First-principles data

Task: estimate the r2SCAN+DMFT at 600 K with a fixed double counting result for Cr6HoGe4C [R-3m] (double counting: fixed, bands: r2scan, kelvin: 600).
Answer: relative change in resistivity for a tenfold reduction in the assumed scattering rate 11 % and paramagnetic-state electron thermal conductivity at 600 K from dynamical mean-field theory 10.5 W m-1 K-1

Q: What does r2SCAN+DMFT at 600 K with a fixed double counting give for Co3NiB2 [Pma2] (double counting: fixed, bands: r2scan, kelvin: 600)?
A: The relative change in resistivity for a tenfold reduction in the assumed scattering rate is 45 % and the paramagnetic-state electron thermal conductivity at 600 K from dynamical mean-field theory is 23.4 W m-1 K-1.

Q: What does r2SCAN+DMFT at 600 K with a fixed double counting give for MnFe intermetallic [Pm-3m] (double counting: fixed, bands: r2scan, kelvin: 600)?
A: The relative change in resistivity for a tenfold reduction in the assumed scattering rate is 5 %, the S²σ (paramagnetic, DMFT, T = 600 K) is 0.0 μW/(cm K²) and the paramagnetic-state electron thermal conductivity at 600 K from dynamical mean-field theory is 15.0 W m-1 K-1.

Q: What does r2SCAN+DMFT at 600 K with J = 0.2 eV give for Rh4La2CaNaO12 [Pm] (j: 0.2, double counting: following, bands: r2scan, kelvin: 600)?
A: The relative change in resistivity for a tenfold reduction in the assumed scattering rate is 43 % and the paramagnetic-state electron thermal conductivity at 600 K from dynamical mean-field theory is 2.7 W m-1 K-1.

Task: estimate the r2SCAN+DMFT at 600 K with J = 0.5 eV and a fixed double counting result for CoPt8 intermetallic [I4/mmm] (j: 0.5, double counting: fixed, bands: r2scan, kelvin: 600).
Answer: relative change in resistivity for a tenfold reduction in the assumed scattering rate 59 %

Task: estimate the r2SCAN+DMFT at 600 K with a fixed double counting result for Fe3CoSi4 (iron cobalt silicide) [P3_1] (double counting: fixed, bands: r2scan, kelvin: 600).
Answer: relative change in resistivity for a tenfold reduction in the assumed scattering rate 39 % and paramagnetic-state electron thermal conductivity at 600 K from dynamical mean-field theory 3.6 W m-1 K-1

Task: estimate the r2SCAN+DMFT at 600 K with J = 0.5 eV and a fixed double counting result for TaMnCo2 [Fm-3m] (j: 0.5, double counting: fixed, bands: r2scan, kelvin: 600).
Answer: relative change in resistivity for a tenfold reduction in the assumed scattering rate 14 %, S²σ (paramagnetic, DMFT, T = 600 K) 6.3 μW/(cm K²) and paramagnetic-state electron thermal conductivity at 600 K from dynamical mean-field theory 13.8 W m-1 K-1

Task: estimate the r2SCAN+DMFT at 600 K with a fixed double counting result for Co2As [Amm2] (double counting: fixed, bands: r2scan, kelvin: 600).
Answer: relative change in resistivity for a tenfold reduction in the assumed scattering rate 43 % and paramagnetic-state electron thermal conductivity at 600 K from dynamical mean-field theory 11.3 W m-1 K-1

Task: estimate the r2SCAN+DMFT at 600 K result for WC-type VN [P-6m2] (double counting: following, kelvin: 600).
Answer: relative change in resistivity for a tenfold reduction in the assumed scattering rate 86 %

Task: estimate the PBEsol+DMFT at 600 K result for Sr3MnV2O8 (strontium manganese vanadium oxide) [Pmc2_1] (double counting: following, bands: pbesol, kelvin: 600).
Answer: relative change in resistivity for a tenfold reduction in the assumed scattering rate 66 %

Task: estimate the r2SCAN+DMFT at 600 K with a fixed double counting result for CoRu3 intermetallic [P-6m2].
Answer: relative change in resistivity for a tenfold reduction in the assumed scattering rate 76 %

Task: estimate the r2SCAN+DMFT at 600 K with a fixed double counting result for MnAg2 intermetallic [P4/nmm].
Answer: relative change in resistivity for a tenfold reduction in the assumed scattering rate 33 %, S²σ (paramagnetic, DMFT, T = 600 K) 1.6 μW/(cm K²) and paramagnetic-state electron thermal conductivity at 600 K from dynamical mean-field theory 21.2 W m-1 K-1

Task: estimate the r2SCAN+DMFT at 600 K result for Sr3HfV2O9 (strontium hafnium vanadium oxide) [P-3m1] (double counting: following, bands: r2scan, kelvin: 600).
Answer: relative change in resistivity for a tenfold reduction in the assumed scattering rate 54 %

Q: What does r2SCAN+DMFT at 600 K with a fixed double counting give for MnCo2Al3 intermetallic [P4/mmm] (double counting: fixed, bands: r2scan, kelvin: 600)?
A: The relative change in resistivity for a tenfold reduction in the assumed scattering rate is 18 %, the S²σ (paramagnetic, DMFT, T = 600 K) is 2.2 μW/(cm K²) and the paramagnetic-state electron thermal conductivity at 600 K from dynamical mean-field theory is 10.3 W m-1 K-1.

Task: estimate the r2SCAN+DMFT at 600 K result for Ba4CrHfMo2O12 [R-3m] (double counting: following, bands: r2scan, kelvin: 600).
Answer: relative change in resistivity for a tenfold reduction in the assumed scattering rate 21 %, S²σ (paramagnetic, DMFT, T = 600 K) 0.3 μW/(cm K²) and paramagnetic-state electron thermal conductivity at 600 K from dynamical mean-field theory 1.4 W m-1 K-1

Q: What does r2SCAN+DMFT at 600 K with a fixed double counting give for KMn4GeAs2 [P4/mmm] (double counting: fixed, bands: r2scan, kelvin: 600)?
A: The relative change in resistivity for a tenfold reduction in the assumed scattering rate is 1 %, the S²σ (paramagnetic, DMFT, T = 600 K) is 0.0 μW/(cm K²) and the paramagnetic-state electron thermal conductivity at 600 K from dynamical mean-field theory is 3.0 W m-1 K-1.